Within DFT-PBEsol, LaPb2TaO6 in Fm-3m is found to have a hole mass (harmonic mean over directions) of 0.520 m_e. wurtzite ZnSe in P63mc (+1.5% biaxial strain in the (0001) plane, other dimensions held) was studied in DFT (LDA), where its hole mass (harmonic mean over directions) equals 0.208 m_e. In experiments on unstrained ZnSe (F-43m), the hole mass is 0.6 m_e (density-of-states). Within DFT-PBEsol, Ge1 Hf2 N4 in Pm (remark: doubtful) is found to have a hole mass (harmonic mean over directions) of 2.216 m_e. Cl1 P1 Si1 in P1 was studied in GLLB-SC, where its hole mass (harmonic mean over directions) equals 0.520 m_e. Within DFT-PBEsol, Mo1 O9 W2 in Cmmm (uniaxial strain ∥ [010]: +2%) (remark: doubtful: the gap is so narrow that the bands may be inverted) is found to have a hole mass (harmonic mean over directions) of 1.868 m_e. Within revPBE, Pb3Zr2O7 in I4/mmm is found to have a hole mass (harmonic mean over directions) of 0.593 m_e. Ga1 In2 N4 Y1 in Pm (pressure: 3 GPa) was studied in DFT-PBEsol, where its hole mass (harmonic mean over directions) equals 1.833 m_e. InScZnO4 in R3m (on the lattice of InGaZnO4) was studied in DFT-PBEsol, where its hole mass (harmonic mean over directions) equals 1.683 m_e.